Computed values

La3Mg2Sn4 (space group C2/m) was studied in r²SCAN, where its average Bader volume per La atom equals 26.1 Å3, its average Bader volume per Mg atom equals 7.7 Å3 and its average Bader volume per Sn atom equals 41.6 Å3.

Within r²SCAN, hexagonal BaGaGe (space group P6̄m2) is found to have an average Bader volume per Ba atom of 29.2 Å3, an average Bader volume per Ga atom of 24.5 Å3 and an average Bader volume per Ge atom of 29.4 Å3.